{"compound": "monoclinic Al2Na2K4As3P", "space_group": "#8", "method": "PBEsol", "remark": "doubtful: it includes the strain energy of another functional's geometry", "energy of mixing from K2NaAlAs2 and K2NaAlP2 in the Ibam structure [meV/atom]": 0.941}